DFT results

La2O2Se (space group P-3m1), holes by r2SCAN+SOC -> maximum S²σ/τ at room temperature 5.4 ×10¹⁰ W/(m K² s), maximum S²σ/τ at 600 K 14 ×10¹⁰ W/(m K² s), maximum S²σ/τ at 900 K 27 ×10¹⁰ W/(m K² s)
CdZnSeS (space group P3m1), electrons as charge carriers by HSE06+SOC -> maximum S²σ/τ at room temperature 1.6 ×10¹⁰ W/(m K² s), maximum S²σ/τ at 600 K 4.3 ×10¹⁰ W/(m K² s), maximum S²σ/τ at 900 K 7.8 ×10¹⁰ W/(m K² s)
InVO₄-I, electrons as charge carriers by HSE06+SOC -> maximum S²σ/τ at room temperature 9.2 ×10¹⁰ W/(m K² s), maximum S²σ/τ at 600 K 12 ×10¹⁰ W/(m K² s), maximum S²σ/τ at 900 K 12 ×10¹⁰ W/(m K² s)
wurtzite-stannite Ag₂ZnGeS₄, positive charge carriers (holes) by r2SCAN+SOC (remark: The undoped crystal's own electrons and holes change the coefficient by 10 μV/K or more up to 10¹⁸ per cm³ at 900 K, and the second set's often at heavier doping and lower temperature too. Those values hang on the gap, and on giving electrons and holes the same relaxation time. r2SCAN usually makes a gap too narrow. HSE06 gives these bands a gap of 1.89 eV) -> maximum S²σ/τ at room temperature 8.9 ×10¹⁰ W/(m K² s), maximum S²σ/τ at 600 K 24 ×10¹⁰ W/(m K² s), maximum S²σ/τ at 900 K 34 ×10¹⁰ W/(m K² s)
Be₂(BO₃)(OH)·H₂O (space group P1), positive charge carriers (holes) by r2SCAN+SOC (remark: The holes are so heavy that they may hop rather than move in bands, which the calculation assumes) -> maximum S²σ/τ at room temperature 17 ×10¹⁰ W/(m K² s), maximum S²σ/τ at 600 K 18 ×10¹⁰ W/(m K² s), maximum S²σ/τ at 900 K 16 ×10¹⁰ W/(m K² s)
BaIn₂ (space group Imma), positive charge carriers (holes) by r2SCAN+SOC (remark: The undoped crystal's own electrons and holes change the coefficient by 10 μV/K or more up to 10²¹ per cm³ at 300 K, up to 10²¹ at 600 K and up to 10²¹ at 900 K, and the second set's often at heavier doping and lower temperature too. Those values hang on the overlap, and on giving electrons and holes the same relaxation time. r2SCAN can close a real gap. HSE06 gives these bands no gap) -> maximum S²σ/τ at room temperature 1.1 ×10¹⁰ W/(m K² s), maximum S²σ/τ at 600 K 2.5 ×10¹⁰ W/(m K² s), maximum S²σ/τ at 900 K 3.6 ×10¹⁰ W/(m K² s)
Nb₂SbO₇F (space group Cmmm), electrons as charge carriers by HSE06+SOC -> maximum S²σ/τ at room temperature 16 ×10¹⁰ W/(m K² s), maximum S²σ/τ at 600 K 39 ×10¹⁰ W/(m K² s), maximum S²σ/τ at 900 K 60 ×10¹⁰ W/(m K² s)
Y3AuO6 (space group P-1), holes by r2SCAN+SOC -> maximum S²σ/τ at room temperature 11 ×10¹⁰ W/(m K² s), maximum S²σ/τ at 600 K 19 ×10¹⁰ W/(m K² s), maximum S²σ/τ at 900 K 20 ×10¹⁰ W/(m K² s)